pyrite-type SiO2; MACE-MPA-0 (machine-learned potential); maximum phonon frequency at Γ (simulation cell): 798.8 cm⁻¹
Sc4N2O3 (C2/m); r2SCAN; maximum phonon frequency at Γ (simulation cell): 774.1 cm⁻¹
Ca2SF2 (I4/mmm); PET-MAD-S 1.6+D3(BJ) (machine-learned potential); maximum phonon frequency at Γ (simulation cell): 436.1 cm⁻¹
BeHg2Se3 (Cmc21); PBEsol; maximum phonon frequency at Γ (simulation cell): 482.6 cm⁻¹; hole eff. mass (directional harmonic avg.): 0.111 m_e
Y3InO6 (R3); HSE06; maximum phonon frequency at Γ (simulation cell): 596.2 cm⁻¹; mixing enthalpy with respect to R-3c In2O3 and R-3c Y2O3: 13.68 meV per atom
NaHCl2 (Pnnm); r2SCAN; maximum phonon frequency at Γ (simulation cell): 1011 cm⁻¹
TiZr2Ag (Cmmm); PET-MAD-S 1.6 (machine-learned potential); maximum phonon frequency at Γ (simulation cell): 205.4 cm⁻¹
NiO (R-3m), under uniaxial strain of -3% in the [1-100] direction; PBEsol+U; maximum phonon frequency at Γ (simulation cell): 560.8 cm⁻¹; maximum site-projected spin moment: 1.723 μ_B; elastic strain energy: 6.750 meV per atom; uniaxial stress (+ tensile, − compressive): -8.074 GPa; vs experimental value: unstrained NiO (rhombohedral, R-3m): ordered moment 2 μB (for Ni, neutron diffraction)
Ca3Mg3N4 (C2); r2SCAN+D4; maximum phonon frequency at Γ (simulation cell): 522.1 cm⁻¹
Se (C2221); rVV10; maximum phonon frequency at Γ (simulation cell): 262.9 cm⁻¹
GaTaO4 (Pnc2); r2SCAN; maximum phonon frequency at Γ (simulation cell): 869.3 cm⁻¹
Mg8SeSTe6 (Pm); HSE06; maximum phonon frequency at Γ (simulation cell): 312.5 cm⁻¹; mixing enthalpy with respect to Pmn21 Mg4STe3 and Pmn21 Mg4SeTe3: 0.787 meV per atom
half-Heusler LiMgP (F-43m); PBEsol; maximum phonon frequency at Γ (simulation cell): 347.5 cm⁻¹
MgZn4Te5 (I-4); PBEsol; maximum phonon frequency at Γ (simulation cell): 252.1 cm⁻¹; hole eff. mass (directional harmonic avg.): 0.221 m_e
Pt3Ag (Cmmm); PET-MAD-S 1.6 (machine-learned potential); maximum phonon frequency at Γ (simulation cell): 217.2 cm⁻¹
Au2Se2BrCl (P1); rVV10; maximum phonon frequency at Γ (simulation cell): 292.2 cm⁻¹; mixing enthalpy with respect to P-1 AuSeCl and P-1 AuSeBr: 0.151 meV per atom